DFT results

Task: estimate the r2SCAN+rVV10 result for Fe(acac)3 adsorbed on α-cristobalite SiO2(101) with 4.9 single silanols per nm² (molecular adsorption, coverage 0.61 nm⁻²).
Answer: deformation energy of the surface 0.26 eV, deformation energy of the adsorbate 0.09 eV, interaction energy of the deformed adsorbate and surface -1.85 eV and nonlocal dispersion term of the adsorption energy -0.60 eV